alpha-quartz SiO2 (space group P3221), complex of a missing Si atom and the Li interstitial (V_Si–Li_i), charge -2, spin 1/2, about C1 symmetry, nucleus: O with 1 Si at 1.60 Å and 1 Li at 1.89 Å, with the most spin by PBEsol on HSE06 geometries (remark: HSE06, which gave the structure, may spread the hole too far) -> ¹⁷O A_iso -32.2 MHz, electron–nuclear dipolar coupling constant T for ¹⁷O (A∥ = A_iso + 2T) -81.8 MHz, CQ(¹⁷O) -8.22 MHz, local spin population from Voronoi analysis 0.539 electrons